First-principles data

At the SOGGA level, ordered Ba₀.₅Sr₀.₅AuP (space group Imm2, #44) shows an atomic volume of 23.3 Å³/atom.
According to SevenNet-0 (machine-learned potential), Ca1 Ir2 La1 (space group Fm-3m, #225) has an atomic volume of 21.7 Å³/atom.